DFT results

Task: estimate the PBE0-D3(BJ)//ωB97X-D3(BJ) result for the gas-phase dissociation Si(allyl)Cl3 → Si(allyl)Cl2 + Cl (remark: not checked against measurements).
Answer: bond dissociation energy at 0 K 4.66 eV